Calculated properties

We ran HSE06 on r²SCAN geometries on a Zn atom (bonded to 4 O; to 5 O without the defect; 3.72 Å from the defect) at interstitial H (charge -1; as a hydroxyl; nearest metals Ga at 2.4 Å, Zn at 2.5 Å, In at 3.1 Å, Ga at 3.4 Å and Zn at 3.6 Å) in low-density amorphous InGaZnO4 (5.53 g/cm³) (remark: such values missed their lab check; a learned potential made the glass; metals trap two of the electrons, and in HSE06 such forms are almost never as stable as charge +1; includes a lasting rearrangement of the glass; the sign means little, as η is near 1) and found that its nuclear quadrupole coupling constant C_Q of ⁶⁷Zn is -21.8 MHz.